Computed values

According to r2SCAN+rVV10//rev-vdW-DF2, the reaction COH* → OH* + C* on Al-terminated D023-ZrAl3(110) (remark: not checked against measurements) has a reaction energy (each species adsorbed separately) of -2.21 eV.